Crystal & Space group & System & Functional & Remark & Result \\
\hline
monoclinic HfO$_2$ & P2$_1$/c, monoclinic & N-Sr pair (N$_{O}$–Sr$_{Hf}$), charge -1, on the O site with 3 Hf at 2.04 to 2.14 Å, atom: N with 1 O at 1.54 Å, 3 Hf at 2.05 to 2.56 Å and 1 Sr at 2.68 Å, part of the defect & r2SCAN ΔSCF & such values missed their lab check & core-level N 1s binding-energy shift (relative to N on O's site at charge -1) 2.65 eV; initial-state part of the N 1s shift (relative to N on O's site at charge -1) 2.27 eV; final-state (screening) part of the N 1s shift (relative to N on O's site at charge -1) 0.38 eV \\
clean (010) face of orthorhombic NiSi (Pnma, shortest axis b) & - & N atom (bonded to C and W, and to Si of the surface) of intact adsorbed W(NtBu)2(NMe2)2, coverage 0.44 per nm² & RPBE ΔSCF on r2SCAN+rVV10 geometries & not checked against measurements; the thin slab distorts; the surface is metastable, as it has a lower form; partly dissociated, with a bond stretched by over 18% & core-level N 1s binding-energy shift (relative to N bonded to C and W in gaseous W(NtBu)2(NMe2)2, after adding the adsorbate-free surface's work function) 0.01 eV \\
bare TiN(100) & - & N atom (bonded to H, and to Ti of the surface) of intact adsorbed NH, coverage 0.86 per nm² & PBEsol ΔSCF on r2SCAN+rVV10 geometries & not checked against measurements; a bond of the surface opens & core-level N 1s binding-energy shift (relative to N bonded to 3 H in gaseous NH3, after adding the adsorbate-free surface's work function) -6.57 eV \\
AlN(0001) slab with three F adatoms per four first-layer Al atoms & - & N atom (bonded to 3 H, and to Al of the surface; donating 3 H bonds to F) of intact adsorbed NH3, coverage 1.00 per nm² & r2SCAN ΔSCF on r2SCAN+rVV10 geometries & not checked against measurements; the slab has an unscreened polarization field; a bond of the surface opens & core-level N 1s binding-energy shift (relative to N bonded to 3 H in gaseous NH3) 0.94 eV; initial-state part of the N 1s shift (relative to N bonded to 3 H in gaseous NH3) 2.75 eV; final-state (screening) part of the N 1s shift (relative to N bonded to 3 H in gaseous NH3) -1.81 eV \\
pristine Ta(110) & - & N atom (bonded to 2 H and C, and to Ta of the surface) of intact adsorbed aniline, coverage 0.81 per nm² & PBEsol ΔSCF on r2SCAN+rVV10 geometries & not checked against measurements & core-level N 1s binding-energy shift (relative to N bonded to 2 H and C in gaseous aniline, after adding the adsorbate-free surface's work function) 0.35 eV \\
α-cristobalite SiO2(101) with 4.9 F per nm² & - & N atom (in C6H18N3Zr; bonded to 2 C and Zr, and to Si of the surface) of reacted Zr(NMe2)4 (split into C6H18FN3Zr (with F from the slab, on O and Si) and C2H6N (on Si)), coverage 0.61 per nm² & PBEsol ΔSCF on r2SCAN+rVV10 geometries & not checked against measurements; other products may be lower & core-level N 1s binding-energy shift (relative to N bonded to 2 C and Zr in gaseous Zr(NMe2)4) 2.24 eV \\
Al$_{0.25}$Ga$_{0.75}$N coherently grown on (0001)-oriented GaN & - & N atom (bonded to 4 Ga at 1.92 to 1.97 Å; 3.2 Å from the defect's centre; 4.2 Å into the GaN from the interface at the Ga face (0001) of GaN) at an N vacancy (charge -1; 4.2 Å into the GaN from the interface at the Ga face (0001) of GaN) in a stack & r2SCAN ΔSCF on HSE06 geometries & atoms' shifts narrowly missed their lab check; one small model of the interface; the alloy is an ordered stand-in & core-level N 1s binding-energy shift (relative to the same atom without the defect) -0.60 eV \\
cubic BN & - & B antisite on the N site (B$_{N}$), charge +4, atom: N with 5 B at 1.53 to 1.80 Å, 1.6 Å from the defect & HSE06 ΔSCF on r2SCAN geometries & such values missed their lab check & core-level N 1s binding-energy shift (relative to the perfect crystal) 3.67 eV \\
bare anatase TiO2(101) & - & N atom (bonded to 2 C and Si, and to Ti of the surface; one of 2 alike) of intact adsorbed SiH(NMe2)3, coverage 0.86 per nm² & PBEsol ΔSCF on r2SCAN+rVV10 geometries & not checked against measurements; at best metastable, as a reacted form is lower & core-level N 1s binding-energy shift (relative to N bonded to 2 C and Si in gaseous SiH(NMe2)3) 0.77 eV \\
Al$_2$SiO$_5$ film on the GaN(0001) substrate & - & N atom (bonded to 1 H at 1.01 Å and 3 Ga at 1.95 to 1.96 Å; bonded to the added H; 6.4 Å into the GaN from the interface at the N face (000-1) of GaN) at interstitial H (charge +1; 5.4 Å into the GaN from the interface at the N face (000-1) of GaN) in a stack & PBEsol ΔSCF on HSE06 geometries & atoms' shifts narrowly missed their lab check; one small model of the interface & core-level N 1s binding-energy shift (relative to the same atom without the defect) 1.10 eV; initial-state part of the N 1s shift (relative to the same atom without the defect) 0.72 eV; final-state (screening) part of the N 1s shift (relative to the same atom without the defect) 0.38 eV \\
hydroxylated bixbyite In2O3(111), with 3.4 bridging OH per nm² & - & N atom (in C8H24N4Ta; bonded to 2 C and Ta; accepting an H bond from O; one of 2 alike) of the adsorbed product of the step O-H* + Ta(NMe2)5 → O-Ta(NMe2)4* + HNMe2, coverage 0.56 per nm² & r2SCAN ΔSCF on r2SCAN+rVV10 geometries & not checked against measurements; the product may have lower forms & core-level N 1s binding-energy shift (relative to N bonded to 2 C and Ta in gaseous Ta(NMe2)5, a mean over 5 such atoms) -0.55 eV; initial-state part of the N 1s shift (relative to N bonded to 2 C and Ta in gaseous Ta(NMe2)5, a mean over 5 such atoms) 0.29 eV; final-state (screening) part of the N 1s shift (relative to N bonded to 2 C and Ta in gaseous Ta(NMe2)5, a mean over 5 such atoms) -0.84 eV \\
amorphous InGaZnO4 with 6.9 OH per nm² & - & N atom (bonded to 2 C and Ta; one of 2 alike) of intact adsorbed Ta(NMe2)5, coverage 0.86 per nm² & r2SCAN ΔSCF on r2SCAN+rVV10 geometries & not checked against measurements; one small patch, and a learned potential made the glass; the surface is metastable, as it has a lower form; at best metastable, as a reacted form is lower & core-level N 1s binding-energy shift (relative to N bonded to 2 C and Ta in gaseous Ta(NMe2)5, a mean over 5 such atoms) -0.79 eV; initial-state part of the N 1s shift (relative to N bonded to 2 C and Ta in gaseous Ta(NMe2)5, a mean over 5 such atoms) 0.20 eV; final-state (screening) part of the N 1s shift (relative to N bonded to 2 C and Ta in gaseous Ta(NMe2)5, a mean over 5 such atoms) -0.99 eV \\
OH/H-terminated Si(100)-(2×1) (one of each per dimer, all OH on the same side of the dimer row) & - & N atom (in C6H18N3Sn; bonded to 2 C and Sn; one of 3 alike) of the adsorbed product of the step O-H* + Sn(NMe2)4 → O-Sn(NMe2)3* + HNMe2, coverage 0.85 per nm² & PBEsol ΔSCF on r2SCAN+rVV10 geometries & not checked against measurements; the surface is metastable, as it has a lower form; the product may have lower forms & core-level N 1s binding-energy shift (relative to N bonded to 2 C and Sn in gaseous Sn(NMe2)4) -0.18 eV \\
pristine Co(0001) & - & N atom (in C2H5N; bonded to 2 C, and to 2 Co of the surface) of the adsorbed product of the step NMe2* → MeN=CH2* + H* (earlier: NMe2 is adsorbed alone), coverage 1.19 per nm² & r2SCAN ΔSCF on r2SCAN+rVV10 geometries & not checked against measurements; the product may have lower forms & core-level N 1s binding-energy shift (relative to N bonded to H and 2 C in gaseous HNMe2, after adding the adsorbate-free surface's work function) -1.63 eV; initial-state part of the N 1s shift (relative to N bonded to H and 2 C in gaseous HNMe2, after adding the adsorbate-free surface's work function) 2.61 eV; final-state (screening) part of the N 1s shift (relative to N bonded to H and 2 C in gaseous HNMe2, after adding the adsorbate-free surface's work function) -4.24 eV \\
bare Ge(100), with buckled dimers (p(2×2)) & - & N atom (in H3N2; bonded to 2 H and N, and to Ge of the surface) of the adsorbed product of the step N2H4 → NHNH2* + H* (N2H4 dissociates at a bond to H), coverage 0.78 per nm² & HSE06 ΔSCF on r2SCAN+rVV10 geometries & not checked against measurements; the product may have lower forms & core-level N 1s binding-energy shift (relative to N bonded to 2 H and N in gaseous N2H4) 0.07 eV \\
layer of SiO$_2$ on top of Si$_3$N$_4$ & - & N atom (bonded to 3 Si at 1.71 to 2.06 Å; 3.2 Å from the defect's centre; 3.2 Å into the amorphous Si3N4 from the interface) at an O vacancy (charge -1; spin moment 1 μB; 0.3 Å into the amorphous Si3N4 from the interface) in a stack & PBEsol ΔSCF on HSE06 geometries & atoms' shifts narrowly missed their lab check; one small model of the interface; the mean of any spin-split line; the carrier is trapped on other atoms nearby & core-level N 1s binding-energy shift (relative to the mean line inside the amorphous Si3N4 without the defect) -1.03 eV \\
polar-oriented GaN with Si$_3$N$_4$ overlayers & - & N atom (bonded to 2 Si at 1.63 to 1.65 Å with an angle of 117°; 2.7 Å from the defect's centre; 3.5 Å into the amorphous Si3N4 from the interface at the Ga face (0001) of GaN) at an N vacancy (charge -1; 5.1 Å into the amorphous Si3N4 from the interface at the Ga face (0001) of GaN) in a stack & PBEsol ΔSCF on HSE06 geometries & atoms' shifts narrowly missed their lab check; one small model of the interface; includes a wider rearrangement of the stack; atoms move off their sites; a lower structure may be missing & core-level N 1s binding-energy shift (relative to the same atom without the defect) -2.05 eV; initial-state part of the N 1s shift (relative to the same atom without the defect) -1.68 eV; final-state (screening) part of the N 1s shift (relative to the same atom without the defect) -0.37 eV \\
pristine Mo(110) & - & N atom (bonded to 2 H and C, and to Mo of the surface) of intact adsorbed tBuNH2, coverage 0.89 per nm² & RPBE ΔSCF on r2SCAN+rVV10 geometries & not checked against measurements & core-level N 1s binding-energy shift (relative to N bonded to 2 H and C in gaseous tBuNH2, after adding the adsorbate-free surface's work function) -0.31 eV \\
gallium nitride (GaN) & - & Sc-vacancy pair (Sc$_{Ga}$–V$_{Ga}$), charge -3, atom: N with 2 Ga at 1.84 Å and 1 Sc at 1.93 Å, 1.9 Å from the defect & HSE06 ΔSCF on r2SCAN geometries & such values missed their lab check & core-level N 1s binding-energy shift (relative to the perfect crystal) -2.99 eV \\
hydroxylated monoclinic ZrO2(-111), with 4.5 bridging OH per nm² & - & N atom (in C4H12HfN2; bonded to 2 C and Hf, and to Zr of the surface) of the adsorbed product of the step O-H* + O-Hf(NMe2)3* → (O)2Hf(NMe2)2* + HNMe2 (earlier: Hf(NMe2)4 binds at O-H and loses NMe2 as HNMe2), coverage 0.75 per nm² & HSE06 ΔSCF on r2SCAN+rVV10 geometries & not checked against measurements; the product may have lower forms & core-level N 1s binding-energy shift (relative to N bonded to 2 C and Hf in gaseous Hf(NMe2)4) -0.33 eV \\
pristine Ir(111) & - & N atom (bonded to 2 C and Ta; N-C 1.45 Å, N-Ta 2.08 Å) of intact adsorbed Ta(NMe2)5, coverage 0.98 per nm² & RPBE ΔSCF on r2SCAN+rVV10 geometries & not checked against measurements; partly dissociated, with a bond stretched by over 18%; the hole is probably overscreened in this small cell; a charge-transfer final state, so the main line may lie higher & core-level N 1s binding-energy shift (relative to N bonded to 2 C and Ta in gaseous Ta(NMe2)5, a mean over 5 such atoms, after adding the adsorbate-free surface's work function) 0.21 eV \\
Si3N4 on the polar faces of Al0.25Ga0.75N & - & N atom (bonded to 2 Si at 1.62 to 1.69 Å with an angle of 117°; 2.4 Å from the defect's centre; 3.9 Å into the amorphous Si3N4 from the interface at the N face (000-1) of Al0.25Ga0.75N) at interstitial H (charge -1; 5.4 Å into the amorphous Si3N4 from the interface at the N face (000-1) of Al0.25Ga0.75N) in a stack & HSE06 ΔSCF & atoms' shifts narrowly missed their lab check; one small model of the interface; includes a wider rearrangement of the stack; includes this model's interface dipole & core-level N 1s binding-energy shift (relative to the mean line inside the Al0.25Ga0.75N without the defect) -2.62 eV \\
gallium arsenide (GaAs) & - & Mg-N pair (Mg$_{Ga}$–N$_{As}$), charge -1, atom: N with 3 Ga at 2.02 Å and 1 Mg at 2.12 Å, part of the defect & r2SCAN ΔSCF & such values missed their lab check; one k-point can split like atoms by about 0.3 eV & core-level N 1s binding-energy shift (relative to N on As's site at charge 0) -0.65 eV; initial-state part of the N 1s shift (relative to N on As's site at charge 0) -0.84 eV; final-state (screening) part of the N 1s shift (relative to N on As's site at charge 0) 0.19 eV \\
O(2×2)/Ru(0001) surface with hcp-site O at 1/4 ML coverage & - & N atom (in C8H20N2Si; bonded to 2 C and Si) of reacted SiH2(NEt2)2 (split into C8H20N2Si (on O and Ru) and 2 × H (on Ru)), coverage 0.57 per nm² & r2SCAN ΔSCF on r2SCAN+rVV10 geometries & not checked against measurements; other products may be lower & core-level N 1s binding-energy shift (relative to N bonded to 2 C and Si in gaseous SiH2(NEt2)2, after adding the adsorbate-free surface's work function) -0.52 eV; initial-state part of the N 1s shift (relative to N bonded to 2 C and Si in gaseous SiH2(NEt2)2, after adding the adsorbate-free surface's work function) 1.35 eV; final-state (screening) part of the N 1s shift (relative to N bonded to 2 C and Si in gaseous SiH2(NEt2)2, after adding the adsorbate-free surface's work function) -1.87 eV \\
bare Al(111) & - & N atom (bonded to 2 C, and to Al of the surface; one of 2 alike) of intact adsorbed Sn(NMe2)4, coverage 0.91 per nm² & r2SCAN ΔSCF on r2SCAN+rVV10 geometries & not checked against measurements; partly dissociated, with a bond stretched by over 18%; at best metastable, as a reacted form is lower & core-level N 1s binding-energy shift (relative to N bonded to 2 C and Sn in gaseous Sn(NMe2)4, after adding the adsorbate-free surface's work function) -1.33 eV; initial-state part of the N 1s shift (relative to N bonded to 2 C and Sn in gaseous Sn(NMe2)4, after adding the adsorbate-free surface's work function) 0.80 eV; final-state (screening) part of the N 1s shift (relative to N bonded to 2 C and Sn in gaseous Sn(NMe2)4, after adding the adsorbate-free surface's work function) -2.13 eV \\
buckled-dimer Si$_{0.5}$Ge$_{0.5}$(100)p(2×2) surface without adsorbates & - & N atom (in N2, which has no bond to the surface; bonded to N; one of 2 alike) of reacted N2O (split into N2 (with no bond to the surface) and O (on Si)), coverage 0.82 per nm² & r2SCAN ΔSCF on r2SCAN+rVV10 geometries & not checked against measurements; one random arrangement of the alloy; other products may be lower; less sure, as electrons probably drifted into a level that the hole pulls down; a charge-transfer final state, so the main line may lie higher & core-level N 1s binding-energy shift (relative to N bonded to N in gaseous N2O) -2.60 eV; final-state (screening) part of the N 1s shift (relative to N bonded to N in gaseous N2O) -2.87 eV \\
pristine Pd(111) & - & N atom (bonded to 2 C and Hf, and to Pd of the surface; one of 2 alike) of intact adsorbed Hf(NMe2)4, coverage 0.95 per nm² & r2SCAN ΔSCF on r2SCAN+rVV10 geometries & not checked against measurements & core-level N 1s binding-energy shift (relative to N bonded to 2 C and Hf in gaseous Hf(NMe2)4, after adding the adsorbate-free surface's work function) 0.04 eV; initial-state part of the N 1s shift (relative to N bonded to 2 C and Hf in gaseous Hf(NMe2)4, after adding the adsorbate-free surface's work function) 2.84 eV; final-state (screening) part of the N 1s shift (relative to N bonded to 2 C and Hf in gaseous Hf(NMe2)4, after adding the adsorbate-free surface's work function) -2.80 eV \\
beta-Si$_3$N$_4$ & - & Ge-vacancy pair (Ge$_{Si}$–V$_{N}$), charge +3, on the N site with 3 Si at 1.73 Å, atom: N with 1 Ge at 1.75 Å and 2 Si at 1.76 Å, 1.8 Å from the defect & HSE06 ΔSCF on r2SCAN geometries & such values missed their lab check & core-level N 1s binding-energy shift (relative to the same site in the perfect crystal) 2.19 eV; core-level N 1s binding-energy shift (relative to the mean over N's sites in the perfect crystal) 2.29 eV \\
hydroxylated α-Al$_2$O$_3$(1-102) surface with 4.1 terminal and 4.1 bridging OH groups per nm² & - & N atom (bonded to 2 H and C, and to Al of the surface; donating 2 H bonds to O) of intact adsorbed aniline, coverage 0.82 per nm² & PBEsol ΔSCF on r2SCAN+rVV10 geometries & not checked against measurements & core-level N 1s binding-energy shift (relative to N bonded to 2 H and C in gaseous aniline) -0.81 eV \\
amorphous Ta2O5 with 4.7 OH per nm² & - & N atom (in C12H29N3Ta; bonded to C and Ta) of the adsorbed product of the step O-H* + Ta(NtBu)(NEt2)3 → O-Ta(NtBu)(NEt2)2* + HNEt2, coverage 0.79 per nm² & HSE06 ΔSCF on r2SCAN+rVV10 geometries & not checked against measurements; one small patch, and a learned potential made the glass; the surface is metastable, as it has a lower form; the product may have lower forms & core-level N 1s binding-energy shift (relative to N bonded to C and Ta in gaseous Ta(NtBu)(NEt2)3) -1.11 eV \\
pristine W(110) & - & N atom (in C12H30MoN4; bonded to 2 C and Mo, and to W of the surface) of reacted Mo(NtBu)2(NMe2)2 (split into C10H24MoN3 (on W) and C2H6N (on W)), coverage 0.67 per nm² & RPBE ΔSCF on r2SCAN+rVV10 geometries & not checked against measurements; other products may be lower & core-level N 1s binding-energy shift (relative to N bonded to 2 C and Mo in gaseous Mo(NtBu)2(NMe2)2, after adding the adsorbate-free surface's work function) -0.22 eV \\
bare Cu(111) & - & N atom (in C6H14N; bonded to 2 C, and to 2 Cu of the surface) of the adsorbed product of the step SiH3(NiPr2) → SiH3* + NiPr2*, coverage 1.14 per nm² & r2SCAN ΔSCF on r2SCAN+rVV10 geometries & not checked against measurements; the product may have lower forms & core-level N 1s binding-energy shift (relative to N bonded to 2 C and Si in gaseous SiH3(NiPr2), after adding the adsorbate-free surface's work function) -1.50 eV; initial-state part of the N 1s shift (relative to N bonded to 2 C and Si in gaseous SiH3(NiPr2), after adding the adsorbate-free surface's work function) 1.55 eV; final-state (screening) part of the N 1s shift (relative to N bonded to 2 C and Si in gaseous SiH3(NiPr2), after adding the adsorbate-free surface's work function) -3.05 eV \\